First-principles data

ScAl2BN4 (space group #156) by PET-MAD-S 1.6 (machine-learned potential) → cell volume per atom 10.4 Å3/atom
Hg3SnS2Te2 (space group #123) by PBEsol → cell volume per atom 24.8 Å3/atom